Calculated properties

Formula  Symmetry  System  Functional  Remark  Result
Hf₇MgS₁₂  C2  NSP calculation  r²SCAN  -  atomic volume 20 A^3/atom
Li3Fe5O8  P21/m  -  r2SCAN+U  the magnetic order is undecided  maximum atomic magnetic moment μ_max 3.99 μ_B; μ0M 1.15 T; energetic preference for ferromagnetism over the lowest-lying alternative ordering -26 meV per magnetic atom